| crystal | symmetry | case | method | remark | defect formation enthalpy ΔH_f [eV] |
|---|---|---|---|---|---|
| InGa3Se4 | #156 | V(In)^0, biaxially strained by -1% in the (0001) plane, supercell of 32 atoms, pure-element chemical potentials | LDA | doubtful: it includes the strain energy of another functional's geometry | 3.01 |
| Pt2Ni2GeSi3 | Pm | neutral Si vacancy (next to 2 Ni, 4 Pt and 2 Si), 32-atom cell, from the pure elements | PBEsol | - | 1.97 |
| NbWAl6 | P4/mmm | neutral Nb vacancy, 32-atom cell, from the pure elements | MS2 | doubtful: it includes the strain energy of another functional's geometry | 2.40 |
| V2Mo8Ge3Si3 | #5 | Ge(Si)^0 (next to 2 Ge and 8 Mo), 32-atom cell, μ_i = μ_i(pure element) | r2SCAN | - | 0.83 |
| CsTiF3 | Pm-3m | neutral Cs vacancy, 40-atom cell, from the pure elements | PET-OMat-S (machine-learned potential) | - | 0.40 |
| Mg3ZnO4 | #166 | V(Zn)^0, 32-atom cell, μ_i = μ_i(pure element) | PBE | doubtful: it includes the strain energy of another functional's geometry | 4.97 |
| CSi7 | #38 | V(Si)^0 (site 2 of 5), 32-atom host supercell, C-rich regime | r2SCAN | - | 2.12 |
| Mg4GeSiO8 | #156 | Si(i)^0, 28-atom cell, μ_i = μ_i(pure element) | SCAN | doubtful: it includes the strain energy of another functional's geometry | 3.71 |